Crystal, Symmetry, System, Theory, Remark, Result
amorphous GeSe2, -, "one H2O molecule, at one cell's bottleneck, centred 1.84 Å from the nearest atom of the undisturbed glass, closest contact H to Se 2.30 Å, at the transition state", r2SCAN+rVV10, a learned potential made the glass; a lower path may be missing, atoms-in-molecules (AIM) net molecular charge -0.08 e; internuclear distance of the longest bond in the molecule 0.974 Å; maximum displacement magnitude among the glass matrix atoms 1.39 Å; strain energy stored in the glass 0.39 eV
phosphosilicate glass with one P to eight Si (modelled as Si32P4O74), -, "reaction P-O + CH3OH → P-OCH3 + H-O of one molecule with one P-O bond, at one 1.59 Å bond picked for a low transition state, with the attacked P bonded to 4 O, and the leaving O to 1 P and 1 Si at an angle of 136° to the bond", PBE0-D3(BJ) on r2SCAN+rVV10 geometries, the glass is a bond-switching model, "calculated Eg (Γ point, unreacted cell without the molecule) 7.93 eV; calculated Eg (supercell, Γ, pre-reaction complex) 6.52 eV; calculated Γ-point band gap of the product supercell 7.89 eV"
reaction Ir(CH2CHCH2)(CO)3(g) + 19/4 O2(g) → Ir(s) + 6 CO2(g) + 2 H2(g) + 1/2 H2O(g), -, -, rev-vdW-DF2, "this method missed its lab check, putting depositions too far uphill", reaction energy (electronic) -20.84 eV; ΔG at 200 °C with each gas at 1 bar -22.22 eV; ΔG at 300 °C with each gas at 1 bar -22.46 eV; ΔG at 400 °C with each gas at 1 bar -22.72 eV
4H-SiC, P63mc, "F on C's site next to Sc on Si's site, 4H polytype, charge +1, spin 1/2, on the hexagonal site of C and the quasi-cubic site of Si, about Cs symmetry, nucleus: F with 2 Si at 1.88 to 1.89 Å and 1 Sc at 2.12 Å, part of the defect, 2.66 Å from the atom with the most spin", HSE06, in a test radical the isotropic part was over 25% off the all-electron value, isotropic ¹⁹F hyperfine coupling constant 819 MHz; anisotropic ¹⁹F hyperfine constant b (A∥ = a + 2b) 80.2 MHz
hydroxylated (1-102) surface of α-Al2O3 with OH coverages of 4.1 nm⁻² (terminal) and 4.1 nm⁻² (bridging), -, "C atom (bonded to O and 2 C; one of 2 alike) of intact adsorbed acetylacetone (enol), surface coverage 0.82 nm⁻²", r2SCAN on r2SCAN+rVV10 geometries, "at best metastable, as a reacted form is lower", net Bader charge of the carbon atom in the ground state 0.81 e
amorphous In-Zn oxide (In:Zn = 1:2), -, "Zn atom (with a share of the trapped electrons; neighbours O at 1.99, 2.00 and 2.02 Å; nearest metal Zn at 2.48 Å; 1.78 Å from the defect) at an O vacancy (charge 0; the missing O was bonded to 4 Zn; nearest metals Zn at 1.6 Å, Zn at 1.7 Å, Zn at 1.8 Å, Zn at 2.4 Å and Zn at 3.4 Å)", HSE06 on r2SCAN geometries, "such values missed their lab check; a learned potential made the glass; the sign means little, as η is near 1", ⁶⁷Zn quadrupolar coupling constant C_Q -5.8 MHz; ηQ 0.93
"amorphous Si2N2O with 1.7 NH2, 3.4 OH and 3.4 NH per nm²", -, "etch step (*NH)2(*O)SiF + HCl(g) → (*NH)2SiClF + *OH (HCl breaking the Si-O back bond), at the Si that starts bonded to F at 1.59, O at 1.64, N at 1.69 and N at 1.71 Å, whose 1.64 Å bond breaks, 1.18 nm² cell", HSE06-D3(BJ)//r2SCAN+rVV10, "not checked against measurements; one patch of a glass that a learned potential made; one site of one small amorphous model; the surface is metastable, as it has a lower form", E(product) − E(separated reactants) at the best site found -0.33 eV
zinc-blende GaAs, F-43m, "As on Ga's site next to B on Ga's site, charge +1, spin 1/2, about Cs symmetry, nucleus: As with 3 Ga at 2.46 to 2.47 Å and 1 As at 2.57 Å, 4.5 Å from the atom with the most spin", r2SCAN on HSE06 geometries, the isotropic part lacks core polarization; in a test radical the isotropic part was over 25% off the all-electron value, isotropic part of the ⁷⁵As hyperfine interaction 218 MHz; axial component T of the As-75 hyperfine tensor (A∥ = a_iso + 2T) 71.4 MHz
single-silanol α-cristobalite SiO2(101) (4.9 nm⁻²) dosed with 2.5 nm⁻² HF, -, "one impact of a neutral 25 eV Ar atom, incident along the surface normal, aim point 0.1 Å from the topmost Si, trajectory 0.65 Å from F (0.4 Å above the top) and 0.10 Å from Si (1.1 Å below the top), T = 0 K, depth measured down from the topmost host atom (negative above)", r2SCAN molecular dynamics, "one trajectory, not a mean", depth z of the projectile 64.2 fs into the simulation -0.26 Å; depth z of the projectile 104.7 fs into the simulation -0.52 Å; depth z of the projectile 148.2 fs into the simulation -0.98 Å; depth z of the projectile 193.2 fs into the simulation -1.71 Å; depth z of the projectile 238.2 fs into the simulation -2.58 Å
clean β-Si3N4(10-10) surface, -, "surface Si atom (bonded to 3 N and H; 0.3 Å above the adsorbate-free surface's top heavy atom) beside intact adsorbed ZnEt2, surface coverage 0.76 nm⁻²", HSE06 ΔSCF on r2SCAN+rVV10 geometries, "its lab check passed, but had no case like this; at best metastable, as a reacted form is lower", binding energy Eb of the silicon 2p3/2 level with respect to the vacuum level of the surface without adsorbates (calibrated to one measured line) 107.53 eV; Si 2p3/2 binding energy shift relative to the substrate peak 0.09 eV
isolated SnO2(001) slab of 4 cation planes built from the α-PbO2-like Pbcn phase, -, "indices in the a, b, c = 4.7, 5.7, 5.2 Å setting, adsorbate-free", r2SCAN+rVV10, not checked against measurements; it may have no barrier to the lower form; only metastable, "effective coordination number (ECoN) of cation layer 1, counted from the surface (average of the two surfaces) 4.8; effective coordination number (ECoN) of cation layer 2, counted from the surface (average of the two surfaces) 5.9"
"SiH2I2* → SiHI2* + H*, Co/Si-terminated CoSi(100), 2.6 acac nm⁻² precoverage", -, "1.56 nm² cell, acac: acetylacetonate", r2SCAN+rVV10//rev-vdW-DF2, the same calculation in rev-vdW-DF2 missed its lab check on clean surfaces' barriers; it may split as it lands; the slab's lower magnetic state isn't used, activation energy from the adsorbed reactant 0.20 eV
Mo((CH3)3CN)2(N(CH3)2)2* dissociating to Mo((CH3)3CN)2(N(CH3)2)* + N(CH3)2* on Mo(321) with θ(Si) = 5.4 nm⁻², -, in-plane cell area 1.67 nm², r2SCAN+rVV10//rev-vdW-DF2, the same calculation in rev-vdW-DF2 missed its lab check on clean surfaces' barriers, "activation energy from the adsorbed reactant 0.06 eV; transition-state energy referenced to the vapor-phase reactant -3.28 eV; transition-state destabilization relative to the clean surface, both energies referenced to the gas (positive = less stable) 1.90 eV"
a-HfO2 (6.7 OH/nm²), -, "N atom (in C8H24N4Ta; bonded to 2 C and Ta; one of 3 alike) of the adsorbed product of the step O-H* + Ta(NMe2)5 → O-Ta(NMe2)4* + HNMe2, surface coverage 0.84 nm⁻²", HSE06 ΔSCF on r2SCAN+rVV10 geometries, "its lab check passed, but had no case like this; one small patch, and a learned potential made the glass; the product may have lower forms", binding energy Eb of the nitrogen 1s level with respect to the vacuum level of the surface without adsorbates (calibrated to one measured line) 402.81 eV
interfacial Ga in the Mo(110)/Si3N4(0001) coincidence interface (beta polymorph of Si3N4), -, "1.05 nm² of interface per solute atom, surface cell ratio 15:2, relative rotation 19.5°, residual Si3N4 strain 3.6% / 1.5%", RPBE, "not checked against measurements; an idealized interface, with no sites tried inside the Si3N4", "solute binding energy at the most stable site relative to a substitutional site in bulk Mo, negative if bound -0.68 eV"
reaction SiHCl3* → SiCl3* + H* on Si-terminated NiSi2(111) precovered with 7.8 CO per nm², -, in-plane cell area 1.15 nm², rev-vdW-DF2, "this method missed its lab check on clean surfaces' barriers; the layer has a lower arrangement that the search missed; counts from the reactant's rearranged layer; the top may be too high, as its layer is in a higher form than the reactant's; the layer is metastable; only an estimate, as no saddle converged", transition-state energy referenced to the vapor-phase reactant 1.31 eV